{"compound": "CaCdAsI", "space_group": "P-6m2", "method": "GGA-PBEsol", "remark": "without LO-TO splitting", "highest-frequency Γ mode without LO–TO splitting [1/cm]": 229}
{"compound": "SnSSe", "system": "nanosheet, +1.2% uniaxial strain along the shortest lattice vector", "method": "HSE06@PBE", "calculated E_gap [eV]": 1.61}
{"compound": "MoWO6", "space_group": "P4/mmm", "method": "GGA-PBE", "heat of formation [eV per atom]": -2.01}
{"compound": "Fe2Si5", "space_group": "P4/mmm", "method": "MACE-MPA-0 (machine-learned potential)", "volume per atom [Å3/atom]": 13.3}
{"compound": "Cu2NiO2F", "space_group": "P-3m1", "method": "r²SCAN", "highest spin moment of any atom [μB]": 1.510}
{"compound": "ordered Na0.5Li1.5CO3", "space_group": "C2/m", "system": "at p = 12 GPa", "method": "GGA-PBE", "calculated E_gap [eV]": 4.31}
{"compound": "perovskite-type RbNbO3", "space_group": "Amm2", "method": "HSEsol", "calculated E_gap [eV]": 3.49}
{"compound": "Ni3O4 spinel", "system": "under +3.6% shear between [001] and [110]", "method": "GGA-PBE", "mean density of states in a window of roughly ±0.4 eV centred on E_F [states/eV per atom]": 0.620}
{"compound": "GaIn2Se3", "space_group": "C2/m", "system": "-4.5% (001) biaxial strain", "method": "DFT-LDA", "strain energy [meV/atom]": 20.91, "mean in-plane stress σ_∥ (positive = tensile) [GPa]": -2.913}
{"compound": "CsInCl2", "space_group": "Cmcm", "method": "GGA-PBE", "crystallographic density D_x [g/cm^3]": 3.489, "average nearest-neighbor distance ⟨d_NN⟩ [Å]": 3.171, "length of lattice vector a [Å]": 4.423, "lattice parameter b [Å]": 22.10, "c-axis lattice parameter [Å]": 6.205, "avg. NN distance at the In site (5 neighbors) [Å]": 3.141}
{"compound": "ordered Hf1.5Ti0.5NbN3", "space_group": "C2/m", "method": "GGA-PBEsol", "mean density of states in a window of roughly ±0.4 eV centred on E_F [states/eV per atom]": 0.358}
{"compound": "Sn2GeMgO4", "system": "nanosheet, +1.6% uniaxial strain along the shortest lattice vector", "method": "GGA-PBE", "remark": "doubtful", "ionization energy [eV]": 4.57}